1. CaYPd6 in P4/mmm, neutral Pd vacancy (next to 8 Pd and 4 Y), 32-atom cell, from the pure elements: SCAN+rVV10 (remark: doubtful: it includes the strain energy of another functional's geometry) energy of formation 1.5 eV
2. intermetallic BaZnAl2 (11-20) in R-3m, 6.5 Å thin film: GGA-PBEsol specific surface energy 0.7 J/m2